Simulation summary

At the PET-MAD, in a cluster expansion on structures that the potential relaxed and DFT didn't level, As2 Ta3 Te2 [No. 166] (pair: As Te) shows a share of antisites at 1000 K by a learned potential's cluster expansion of 0.0 % and an ordering energy by a learned potential's cluster expansion of 245 meV per atom.